## LiIn2Al3S8 in No. 160
r²SCAN+rVV10 results
E_f: -1.1 eV/atom

## BiHfTaMoS6 in No. 176
DFT (PBEsol) results
E_f: -1.1 eV/atom

## NaPrSeS in No. 123
r²SCAN+rVV10 results
E_f: -1.9 eV/atom

## SrCo2(AsO4)2 in No. 2
r²SCAN+U results
E_f: -1.8 eV/atom

## In7AlO12 in P42/nmc
r2SCAN meta-GGA results
E_f: -2.0 eV/atom

## arsenic telluride in No. 164
r²SCAN+rVV10 results
E_f: 0.0 eV/atom
lab value: As2Te3 (monoclinic, C2/m): formation enthalpy -37.7 kJ/mol (298.15 K)

## BaSr2Be4Si4B4O21 in Pmn21
r2SCAN meta-GGA results
E_f: -3.0 eV/atom

## MnIrP8 in No. 2
r2SCAN meta-GGA results
E_f: -0.4 eV/atom

## NdPt3B in No. 99
r2SCAN meta-GGA results
E_f: -1.0 eV/atom

## tungsten trioxide in No. 45
HSE06 hybrid DFT results
E_f: -2.1 eV/atom
lab value: WO3 (P21/c): formation enthalpy -841 kJ/mol (298 K)

## RuBeP in No. 62
DFT (PBEsol) results
E_f: -0.2 eV/atom

## ZnAl4P4S in No. 160
HSE06 hybrid DFT results
E_f: -0.8 eV/atom

## Fe2VF6 in No. 136
r²SCAN+U results
E_f: -2.7 eV/atom

## NaGa3Se5 in No. 14
r²SCAN+rVV10 results
E_f: -0.8 eV/atom

## Ca3LaIr in No. 63
r2SCAN meta-GGA results
E_f: -0.3 eV/atom

## Ti(TeO3)2 in P21/c
r²SCAN+rVV10 results
E_f: -1.9 eV/atom

## HgTe9 in No. 5
r²SCAN+rVV10 results
E_f: 0.0 eV/atom

## ScTeSe4 in C2/m
vdW-DF3-opt2 results
E_f: -0.6 eV/atom

## Ti4C3 in No. 12
r2SCAN meta-GGA results
E_f: -0.9 eV/atom

## Zn2SiAs2Se in No. 119
r2SCAN meta-GGA results
E_f: -0.4 eV/atom

## Si3H4 in No. 122
r2SCAN meta-GGA results
E_f: 0.1 eV/atom

## ordered PbZr0.5Ti0.5O3 in No. 38
r2SCAN meta-GGA results
E_f: -2.6 eV/atom

## TiV2O7 in No. 65
r²SCAN+U results
E_f: -2.6 eV/atom

## InAlMoO6 in No. 60
r²SCANh results
E_f: -2.3 eV/atom

## Ca2BeN2 in No. 139
r2SCAN meta-GGA results
E_f: -1.2 eV/atom

## HgBe4Te5 in I-4
HSEsol results
E_f: -0.4 eV/atom

## LuS2 in P21/c
vdW-DF3-opt2 results
E_f: -1.8 eV/atom

## ordered TiSe0.75S0.25 in No. 187
r2SCAN meta-GGA results
E_f: -1.3 eV/atom

## MgAuAl in No. 129
r2SCAN meta-GGA results
E_f: -0.4 eV/atom

## yttrium fluorosulfide in No. 187
r2SCAN meta-GGA results
E_f: -3.3 eV/atom

## Mg2HgTe3 in No. 9
r²SCAN+rVV10 results
E_f: -0.7 eV/atom

## ScZr5Be2B10 in Amm2
r2SCAN meta-GGA results
E_f: -0.9 eV/atom